Computed values

Within DFT-r2SCAN, HgBeS₂ (I4̄2d) is found to have a C11 of 114 GPa, a C12 of 63.7 GPa, a C13 of 60.3 GPa, a C33 of 95.1 GPa, a C44 of 44.5 GPa and a C66 of 50.1 GPa.

Within DFT-r2SCAN, Sc₈CoCu₂ (C2/m) is found to have a C46 of 1.4 GPa.

PbFeO(BO3) (Pnma) was studied in r²SCAN+U, where its C11 equals 64.4 GPa, its C12 equals 41.9 GPa, its C13 equals 68.8 GPa, its C22 equals 201 GPa, its C23 equals 78.8 GPa and its C33 equals 115 GPa.

YCu₃Ga₂ (Cmmm) was studied in DFT-r2SCAN, where its C11 equals 196 GPa, its C12 equals 75.6 GPa, its C13 equals 61.2 GPa, its C22 equals 188 GPa, its C23 equals 78.8 GPa and its C33 equals 230 GPa.

Sr₃(BO₃)₂ (Pnnm) was studied in DFT-r2SCAN, where its C11 equals 141 GPa, its C12 equals 60.9 GPa, its C13 equals 73.0 GPa, its C22 equals 137 GPa, its C23 equals 43.4 GPa and its C33 equals 136 GPa.

C₁₀H₂₄Cl₄CuN₄S₂ (P1̄) was studied in r²SCAN+rVV10, where its C24 equals -25.7 GPa, its C25 equals 0.9 GPa, its C26 equals -3.9 GPa, its C34 equals 0.0 GPa, its C35 equals -1.7 GPa and its C36 equals -1.1 GPa.

Within r²SCAN+rVV10, LaPdSb (P6₃mc) is found to have a C11 of 162 GPa, a C12 of 97.4 GPa, a C13 of 51.3 GPa, a C33 of 98.8 GPa and a C44 of 40.1 GPa.

Within r²SCAN+rVV10, Ba₂InGa₂Sb₄ (C2/m) is found to have a C46 of 7.8 GPa.